DFT results

compound; space group; theory; perceptual lightness L*; color coordinate a*; b* (CIELAB color); C*ab
Ba2Au3Al5; Ibam; r2SCAN meta-GGA; 80; 2; 9; 9
CaCu2Zn2; I4/mmm; r2SCAN meta-GGA; 93; -2; 7; 8
RuTa2Hf2; #139; r2SCAN meta-GGA; 78; -2; 2; 2
Ga3PdSc; #221; r2SCAN meta-GGA; 78; 1; 0.00; 1
Al3AgLa12; #123; r2SCAN meta-GGA; 88; -2; 3; 4
IrCaGe2; #71; r2SCAN meta-GGA; 73; 1; 7; 7
AuRhMg4La2; #38; r2SCAN meta-GGA; 81; 0.00; 1; 1
CrW4Ta; #123; r2SCAN meta-GGA; 80; -1; 1; 1
PdNi2S4; #227; r2SCAN meta-GGA; 79; -1; 14; 14
Ni2YLaSi2; #164; r2SCAN meta-GGA; 76; 4; 10; 11
SrLa5In6; Immm; r2SCAN meta-GGA; 83; -4; 5; 6
ZnCo2V; #123; r2SCAN meta-GGA; 80; 1; -1; 2